Q: What does ωB97M-V/C-PCM//B3LYP-D4 give for the breaking of the silicon-silicon bond in Si(SiH3)2(OH)-SiH3 (a molecular model of silicon) by the F⁻ ion in water (no further explicit waters, etchant at 1 mol/L, associative path) (remark: this method missed its lab check; with so few waters the separated reactants lie too high, so the etchant seems too reactive)?
A: The G_rel of the reactant complex (RC) at 25 °C, with the infinitely separated reactants set to zero is -37.5 kJ/mol, the ΔG‡(TS1) vs. separated reactants (Si–F formation, 25 °C) is -16.4 kJ/mol, the relative free energy ΔG of the adduct IM1 at 25 °C (separated reactants taken as zero) is -47.7 kJ/mol, the G_rel of the second TS (Si–Si bond rupture, 25 °C, zero at the isolated reactants) is -20.9 kJ/mol, the Gibbs free energy change at 25 °C from the separated reactants to the second intermediate, with the bond broken and a new group bonded to the central atom is -31.2 kJ/mol and the relative Gibbs energy of the third transition state (hydrogen transfer, 25 °C, separated reactants = 0) is -26.4 kJ/mol.

Task: estimate the ωB97M-V/SMD//B3LYP-D4 result for HF2⁻ attack on an In(OH)2(H2O)-AsH2 cluster representing InAs with In–As bond rupture in aqueous medium (extra explicit waters: 3, etchant: 1 M, path: new group binds to the metal first) (remark: this method missed its lab check; includes the metal's uptake of water; the metal may hold too few waters).
Answer: G_rel of the reactant complex (RC) at 25 °C, with the infinitely separated reactants set to zero -13.5 kJ/mol, ΔG‡(TS1) vs. separated reactants (In–F formation, 25 °C) 3.7 kJ/mol, Gibbs free energy of the first intermediate (bond intact, new non-water ligand on the metal) relative to the separated reactants at 25 °C -17.2 kJ/mol, free energy of the hydrogen-transfer transition state TS2 with respect to the isolated reactants at 25 °C 60.8 kJ/mol, Gibbs free energy of the second intermediate (bond intact, new non-water ligand on the metal) relative to the separated reactants at 25 °C 18.9 kJ/mol and TS3 free energy referenced to the free reactants (In-F bond making, 25 °C) 50.6 kJ/mol

Task: estimate the r2SCAN-D4/SMD//B3LYP-D4 result for the aqueous cleavage of the Sn-O bond of Sn(OH)3-OZn(OH)(H2O)2 (a cluster model of an oxide of In, Ga, Zn or Sn, such as IGZO or ITO) by oxalic acid (3 further explicit waters, etchant at 1 mol/L) (remark: this method missed its lab check; includes the metal's uptake of water; the metal may hold too few waters; forms with a further bridge, which can be much lower, were left out).
Answer: G_rel of the reactant complex (RC) at 25 °C, with the infinitely separated reactants set to zero -69.0 kJ/mol and product-complex free energy at 25 °C, referenced to the free reactants -141.7 kJ/mol

Q: What does ωB97M-V/C-PCM//B3LYP-D4 give for the attack of aqueous NH3 on SiH(SiH3)2–H (molecular model of Si) with Si–H bond rupture (3 more waters included explicitly, 1 mol dm⁻³ etchant, proceeds directly with no adduct) (remark: this method missed its lab check)?
A: The G_rel of the reactant complex (RC) at 25 °C, with the infinitely separated reactants set to zero is 36.1 kJ/mol, the relative Gibbs energy ΔG of the intermediate (bond cleaved, incoming group bound to the central atom, 25 °C, separated reactants as zero) is 163.7 kJ/mol and the product-complex free energy at 25 °C, referenced to the free reactants is 23.3 kJ/mol.

Q: What does ωB97M-V/SMD//B3LYP-D4 give for the aqueous cleavage of the Si-Ge bond of Si(OSiH3)(GeH3)2-GeH3 (a cluster model of SiGe under its native oxide) by HF (associative pathway, 3 additional explicit waters, etchant concentration 1 mol/L) (remark: this method missed its lab check)?
A: The G_rel of the reactant complex (RC) at 25 °C, with the infinitely separated reactants set to zero is 28.6 kJ/mol, the relative Gibbs free energy of TS1 (Si-F bond forming and 2 H transfers, 25 °C, separated reactants set to zero) is 62.9 kJ/mol, the Gibbs energy of the addition intermediate at 25 °C measured from the isolated reactants is 61.2 kJ/mol, the ΔG_TS2 (Si-Ge breaking + H transfer, T = 25 °C, relative to the free reactants) is 75.6 kJ/mol and the product-complex free energy at 25 °C, referenced to the free reactants is -56.7 kJ/mol.

Q: What does LC-ωPBE-D3(BJ)/SMD//B3LYP-D4 give for the aqueous cleavage of the Hf-O bond of Hf(OH)3-OSi(OH)3 (a cluster model of a silicate of Hf) by HF2⁻ (3 further explicit waters, etchant at 1 mol/L, a path on which the metal first binds the new group) (remark: this method missed its lab check; includes the metal's uptake of water; the metal may hold too few waters; forms with a further bridge, which can be much lower, were left out)?
A: The G_rel of the reactant complex (RC) at 25 °C, with the infinitely separated reactants set to zero is -55.5 kJ/mol, the ΔG‡(TS1) vs. separated reactants (Hf–F formation, 25 °C) is -20.2 kJ/mol, the Gibbs free energy of the first intermediate (bond intact, new non-water ligand on the metal) relative to the separated reactants at 25 °C is -96.1 kJ/mol, the G_rel(TS2) at 25 °C (Hf–F bond making, isolated reactants = 0) is -38.2 kJ/mol, the Gibbs free energy of the second intermediate (bond intact, new non-water ligand on the metal) relative to the separated reactants at 25 °C is -112.0 kJ/mol and the ΔG(separated reactants → TS3) at 25 °C with 2 H transfers in TS3 is -76.1 kJ/mol.

Q: What does ωB97M-V/C-PCM//B3LYP-D4 give for the wet-etch step in which H3PO4 in water breaks the Ga-As bond of the GaAs cluster model GaCl2(H2O)-AsH2 (extra explicit waters: 3, etchant: 1 M, path: new group binds to the metal first) (remark: this method missed its lab check; includes the metal's uptake of water; the metal may hold too few waters)?
A: The G_rel of the reactant complex (RC) at 25 °C, with the infinitely separated reactants set to zero is 6.7 kJ/mol, the ΔG‡(TS1) vs. separated reactants (Ga–O formation, 25 °C) is 28.9 kJ/mol, the Gibbs free energy of the first intermediate (bond intact, new non-water ligand on the metal) relative to the separated reactants at 25 °C is -21.7 kJ/mol, the ΔG(TS2, 2 H transfers) vs. separated reactants at 25 °C is 55.3 kJ/mol, the Gibbs free energy of the second intermediate (bond intact, new non-water ligand on the metal) relative to the separated reactants at 25 °C is 24.4 kJ/mol and the free energy at 25 °C of the third activated complex (cleavage of the Ga-As bond) with the separated reactants taken as zero is 8.5 kJ/mol.

Q: What does r2SCAN-D4/SMD//B3LYP-D4 give for the aqueous-phase scission of the Si-C linkage by HF with H3O⁺ in the Si(OH)3-CH3 cluster representing a low-κ organosilicate dielectric (microsolvated by 3 additional H2O, c(preassociated etchant) = 1 mol/L, associative path) (remark: this method missed its lab check)?
A: The G_rel of the reactant complex (RC) at 25 °C, with the infinitely separated reactants set to zero is 16.9 kJ/mol, the relative Gibbs free energy of TS1 (Si-F bond forming and 3 H transfers, 25 °C, separated reactants set to zero) is 60.6 kJ/mol, the Gibbs energy of the addition intermediate at 25 °C measured from the isolated reactants is 21.6 kJ/mol, the Gibbs free energy of TS2 (Si–C bond cleavage with 2 H transfers) relative to the separated reactants at 25 °C is 142.4 kJ/mol and the product-complex free energy at 25 °C, referenced to the free reactants is -90.0 kJ/mol.

Q: What does LC-ωPBE-D3(BJ)/SMD//B3LYP-D4 give for the combined attack of H3PO4 and H3O⁺ on a SiF3-OSiH3 cluster representing SiO2 with Si–O bond rupture in aqueous medium (microsolvated by 3 additional H2O, c(preassociated etchant) = 1 mol/L, associative path) (remark: this method missed its lab check)?
A: The G_rel of the reactant complex (RC) at 25 °C, with the infinitely separated reactants set to zero is 25.4 kJ/mol, the ΔG‡(TS1) vs. separated reactants (Si–O formation, 25 °C) is 34.3 kJ/mol, the relative free energy ΔG of the adduct IM1 at 25 °C (separated reactants taken as zero) is 13.3 kJ/mol, the free energy of the hydrogen-transfer transition state TS2 with respect to the isolated reactants at 25 °C is 31.9 kJ/mol, the ΔG of the second intermediate vs. separated reactants (adduct, 25 °C) is 31.1 kJ/mol and the product-complex free energy at 25 °C, referenced to the free reactants is 23.1 kJ/mol.

Task: estimate the PBE0-D3(BJ)/SMD//B3LYP-D4 result for acid hydrolysis of the Ta–O bond in the Ta2O5 cluster model TaO(OH)2-OTaO(OH)2 by aqueous H3O⁺ (1 further explicit water, etchant at 1 mol/L, hydrolysis) (remark: this method missed its lab check; includes the metal's uptake of water; the metal may hold too few waters; with so few waters the separated reactants lie too high, so the etchant seems too reactive; forms with a further bridge, which can be much lower, were left out).
Answer: G_rel of the reactant complex (RC) at 25 °C, with the infinitely separated reactants set to zero -42.2 kJ/mol and product-complex free energy at 25 °C, referenced to the free reactants 3.4 kJ/mol

Q: What does ωB97M-V/C-PCM//B3LYP-D4 give for the aqueous cleavage of the Si-Si bond of SiF-Si at a corner of a ten-atom cage cut from silicon and capped with H, as on a (111) face (a cluster model of silicon) by HF2⁻ (3 further explicit waters, etchant at 1 mol/L, associative path) (remark: this method missed its lab check)?
A: The G_rel of the reactant complex (RC) at 25 °C, with the infinitely separated reactants set to zero is 37.0 kJ/mol, the ΔG‡(TS1) vs. separated reactants (Si–F formation, 25 °C) is 51.9 kJ/mol, the relative free energy ΔG of the adduct IM1 at 25 °C (separated reactants taken as zero) is 35.0 kJ/mol, the Gibbs free energy change at 25 °C from the separated reactants to the second intermediate, with the bond broken and a new group bonded to the central atom is 63.9 kJ/mol, the ΔG(separated reactants → TS3) at 25 °C with 2 H transfers in TS3 is 88.6 kJ/mol and the product-complex free energy at 25 °C, referenced to the free reactants is -83.5 kJ/mol.

Task: estimate the ωB97M-V/SMD//B3LYP-D4 result for the aqueous cleavage of the Si-Cl bond of Si(SiH3)3-Cl (a cluster model of silicon after a halogen's etch) by water (helped by NH4⁺) (3 more waters included explicitly, 1 mol dm⁻³ etchant, proceeds directly with no adduct) (remark: this method missed its lab check).
Answer: G_rel of the reactant complex (RC) at 25 °C, with the infinitely separated reactants set to zero 27.3 kJ/mol, ΔG‡ relative to separated reactants (Si-O forming, Si-Cl breaking, H transfer, 25 °C) 46.1 kJ/mol and product-complex free energy at 25 °C, referenced to the free reactants 19.6 kJ/mol

Q: What does LC-ωPBE-D3(BJ)/SMD//B3LYP-D4 give for the aqueous cleavage of the Si-O bond of SiF3-OAs(OH)2 (a cluster model of arsenic-doped oxide) by F⁻ (3 further explicit waters, etchant at 1 mol/L, associative path) (remark: this method missed its lab check)?
A: The G_rel of the reactant complex (RC) at 25 °C, with the infinitely separated reactants set to zero is 22.4 kJ/mol, the ΔG‡(TS1) vs. separated reactants (Si–F formation, 25 °C) is 27.2 kJ/mol, the relative free energy ΔG of the adduct IM1 at 25 °C (separated reactants taken as zero) is -25.8 kJ/mol, the G_rel(TS2) at 25 °C (Si–O bond making, isolated reactants = 0) is 1.8 kJ/mol, the ΔG of the second intermediate vs. separated reactants (adduct, 25 °C) is -16.7 kJ/mol and the ΔG(separated reactants → TS3) at 25 °C with 3 H transfers in TS3 is 7.9 kJ/mol.

Task: estimate the PBE0-D3(BJ)/SMD//B3LYP-D4 result for OH⁻ attack on a ScF2(H2O)-OSc(OH)2(H2O) cluster representing Sc2O3 with Sc–O bond rupture in aqueous medium (3 extra explicit H2O, [etchant] = 1 M, hydrolysis pathway) (remark: this method missed its lab check; includes the metal's uptake of water; the metal may hold too few waters; forms with a further bridge, which can be much lower, were left out).
Answer: G_rel of the reactant complex (RC) at 25 °C, with the infinitely separated reactants set to zero -86.8 kJ/mol, relative Gibbs free energy of the Sc–O cleavage TS at 25 °C (separated reactants = 0) -41.9 kJ/mol and product-complex free energy at 25 °C, referenced to the free reactants -53.7 kJ/mol

Q: What does ωB97M-V/SMD//B3LYP-D4 give for the aqueous cleavage of the Si-H bond of SiH(SiH3)2-H (a cluster model of silicon) by HO2⁻ (keeping its O-O bond) (associative pathway, 3 additional explicit waters, etchant concentration 1 mol/L) (remark: this method missed its lab check)?
A: The G_rel of the reactant complex (RC) at 25 °C, with the infinitely separated reactants set to zero is 22.5 kJ/mol, the ΔG‡(TS1) vs. separated reactants (Si–O formation, 25 °C) is 29.0 kJ/mol, the Gibbs energy of the addition intermediate at 25 °C measured from the isolated reactants is 20.8 kJ/mol, the G_rel of the second TS (Si–H bond rupture with H transfer, 25 °C, zero at the isolated reactants) is 75.7 kJ/mol and the product-complex free energy at 25 °C, referenced to the free reactants is -33.2 kJ/mol.

Q: What does ωB97M-V/C-PCM//B3LYP-D4 give for the aqueous oxidation of the Si-Si bond of Si(OH)3-SiH3 (a cluster model of silicon) by H2O2 with H3O⁺ (3 further explicit waters, etchant at 1 mol/L, its parts already together, multistep oxidation) (remark: this method missed its lab check)?
A: The G_rel of the reactant complex (RC) at 25 °C, with the infinitely separated reactants set to zero is 8.9 kJ/mol, the relative Gibbs free energy of TS1 (Si-O bond forming and 2 H transfers, 25 °C, separated reactants set to zero) is 66.4 kJ/mol, the Gibbs energy of the addition intermediate at 25 °C measured from the isolated reactants is 64.3 kJ/mol, the Gibbs free energy change from the free reactants to the second transition state (Si–O bond forms as the Si–Si and O–O bonds break, with 2 hydrogen transfers) at 25 °C is 91.5 kJ/mol and the product-complex free energy at 25 °C, referenced to the free reactants is -551.2 kJ/mol.

Task: estimate the ωB97M-V/SMD//B3LYP-D4 result for the aqueous cleavage of the Si-N bond of SiF3-N(SiH3)2 (a cluster model of silicon nitride) by HCl (3 further explicit waters, etchant at 1 mol/L, its parts already together, associative path) (remark: this method missed its lab check).
Answer: G_rel of the reactant complex (RC) at 25 °C, with the infinitely separated reactants set to zero 27.5 kJ/mol, ΔG‡(TS1) vs. separated reactants (Si–O formation, 25 °C) 46.5 kJ/mol, relative free energy ΔG of the adduct IM1 at 25 °C (separated reactants taken as zero) 38.0 kJ/mol, free energy of the hydrogen-transfer transition state TS2 with respect to the isolated reactants at 25 °C 46.3 kJ/mol, ΔG of the second intermediate vs. separated reactants (adduct, 25 °C) 42.5 kJ/mol and relative Gibbs energy of the third transition state (hydrogen transfer, 25 °C, separated reactants = 0) 53.8 kJ/mol

Task: estimate the PBE0-D3(BJ)/SMD//B3LYP-D4 result for the aqueous cleavage of the B-O bond of B(OH)2-OSi(OH)3 (a cluster model of borosilicate glass) by H2O2 (keeping its O-O bond) (associative pathway, 3 additional explicit waters, etchant concentration 1 mol/L) (remark: this method missed its lab check).
Answer: G_rel of the reactant complex (RC) at 25 °C, with the infinitely separated reactants set to zero 12.5 kJ/mol, relative free energy ΔG of the adduct IM1 at 25 °C (separated reactants taken as zero) 41.5 kJ/mol, free energy of the hydrogen-transfer transition state TS2 with respect to the isolated reactants at 25 °C 53.2 kJ/mol, ΔG of the second intermediate vs. separated reactants (adduct, 25 °C) 54.9 kJ/mol, free energy at 25 °C of the third activated complex (cleavage of the B-O bond) with the separated reactants taken as zero 56.9 kJ/mol and product-complex free energy at 25 °C, referenced to the free reactants 21.3 kJ/mol

Task: estimate the ωB97M-V/C-PCM//B3LYP-D4 result for the aqueous cleavage of the Si-H bond of Si(OSiH3)(SiH3)2-H (a cluster model of silicon's native oxide) by water (associative mechanism, in pure water, 3 extra water molecules treated explicitly) (remark: this method missed its lab check).
Answer: G_rel of the reactant complex (RC) at 25 °C, with the infinitely separated reactants set to zero 29.2 kJ/mol, Gibbs energy of the addition intermediate at 25 °C measured from the isolated reactants 102.6 kJ/mol, G_rel of the second TS (Si–H bond rupture with H transfer, 25 °C, zero at the isolated reactants) 102.1 kJ/mol and product-complex free energy at 25 °C, referenced to the free reactants -57.5 kJ/mol

Task: estimate the ωB97M-V/SMD//B3LYP-D4 result for germanium–fluorine bond scission in Ge(OH)3-F on reaction with OH⁻ under aqueous conditions (associative pathway, 3 additional explicit waters, etchant concentration 1 mol/L) (remark: this method missed its lab check).
Answer: G_rel of the reactant complex (RC) at 25 °C, with the infinitely separated reactants set to zero -18.2 kJ/mol, relative Gibbs free energy of TS1 (Ge-O bond forming and 2 H transfers, 25 °C, separated reactants set to zero) 7.4 kJ/mol, Gibbs energy of the addition intermediate at 25 °C measured from the isolated reactants -53.7 kJ/mol, ΔG_TS2 relative to the free reactants (Ge-F breaking, T = 25 °C) -34.1 kJ/mol and product-complex free energy at 25 °C, referenced to the free reactants -47.2 kJ/mol

Q: What does PBE0-D3(BJ)/SMD//B3LYP-D4 give for the aqueous cleavage of the Hf-N bond of Hf(OH)3-NHHf(OH)3 (a cluster model of the oxidised surface of a nitride of Hf) by H3PO4 (3 further explicit waters, etchant at 1 mol/L, a path on which the metal first binds the new group) (remark: this method missed its lab check; includes the metal's uptake of water; the metal may hold too few waters; forms with a further bridge, which can be much lower, were left out)?
A: The G_rel of the reactant complex (RC) at 25 °C, with the infinitely separated reactants set to zero is -131.9 kJ/mol, the ΔG‡(TS1) vs. separated reactants (Hf–O formation, 25 °C) is -117.8 kJ/mol, the intermediate free energy referenced to the free reactants (bond not yet broken, entering group other than water bonded to the metal, 25 °C) is -188.4 kJ/mol and the product-complex free energy at 25 °C, referenced to the free reactants is -233.4 kJ/mol.

Q: What does PBE0-D3(BJ)/SMD//B3LYP-D4 give for the aqueous cleavage of the Ga-N bond of Ga(OH)2(H2O)-NHGa(OH)2(H2O) (a cluster model of GaN) by HBr (3 further explicit waters, etchant at 1 mol/L, its parts already together, a path on which the metal first binds the new group) (remark: this method missed its lab check; includes the metal's uptake of water; the metal may hold too few waters; forms with a further bridge, which can be much lower, were left out)?
A: The G_rel of the reactant complex (RC) at 25 °C, with the infinitely separated reactants set to zero is -35.4 kJ/mol, the ΔG‡(TS1) vs. separated reactants (Ga–Br formation, 25 °C) is -18.0 kJ/mol, the intermediate free energy referenced to the free reactants (bond not yet broken, entering group other than water bonded to the metal, 25 °C) is -53.6 kJ/mol, the ΔG_TS2 relative to the free reactants (Ga-N breaking, T = 25 °C) is 10.1 kJ/mol and the product-complex free energy at 25 °C, referenced to the free reactants is -66.2 kJ/mol.

Q: What does r2SCAN-D4/SMD//B3LYP-D4 give for Si–Si bond rupture in aqueous medium with HF as the etching species (silicon represented by the cluster Si(SiH3)2F–SiH3) (associative pathway, 3 additional explicit waters, etchant concentration 1 mol/L) (remark: this method missed its lab check)?
A: The G_rel of the reactant complex (RC) at 25 °C, with the infinitely separated reactants set to zero is 29.7 kJ/mol, the Gibbs energy of the addition intermediate at 25 °C measured from the isolated reactants is 33.3 kJ/mol and the product-complex free energy at 25 °C, referenced to the free reactants is -58.0 kJ/mol.

Q: What does ωB97M-V/C-PCM//B3LYP-D4 give for the cleavage of the Si-N bond in Si(NH2)3-NH2 (Si3N4 cluster model) by aqueous F⁻ in the presence of NH4⁺ (microsolvated by 3 additional H2O, c(preassociated etchant) = 1 mol/L, associative path) (remark: this method missed its lab check)?
A: The G_rel of the reactant complex (RC) at 25 °C, with the infinitely separated reactants set to zero is 30.6 kJ/mol, the ΔG‡(TS1) vs. separated reactants (Si–F formation, 25 °C) is 46.8 kJ/mol, the relative free energy ΔG of the adduct IM1 at 25 °C (separated reactants taken as zero) is -4.9 kJ/mol, the ΔG of the second intermediate vs. separated reactants (adduct, 25 °C) is -4.0 kJ/mol, the ΔG_TS2 relative to the free reactants (Si-N breaking, T = 25 °C) is 10.1 kJ/mol and the product-complex free energy at 25 °C, referenced to the free reactants is -48.1 kJ/mol.